Simulation summary

Within r2SCAN, the (001) face of Ca1 Cs2 H4 [I4/mmm, no. 139] is found to have an IP of 3.67 eV.
Within r2SCAN, B4 Fe1 Mn1 [Pmc2_1, no. 26] is found to have a cell volume per atom of 7.2 Å³/atom.
CaGe2As2 [R-3m] was studied in HSE06+D3, where its net spin moment equals 0.00 Bohr magnetons per atom.
Ca2 Mg1 Pd2 [Immm, no. 71] was studied in r2SCAN, where its formation energy from the elements equals -0.66 eV/atom.
Th6AsS4 [C2/m] was studied in r2SCAN, where its net spin moment equals 0.00 Bohr magnetons per atom.
Within r2SCAN, Be4 Fe5 Ru1 Si6 [I4/mmm, no. 139] is found to have an incompressibility of 232 GPa.
Within r2SCAN, Co1 Pt1 W1 [Imm2, no. 44] is found to have an incompressibility of 275 GPa.
Within r2SCAN, Al4 Co1 Mg1 [Pmma, no. 51] is found to have a net spin moment of 0.00 Bohr magnetons per atom.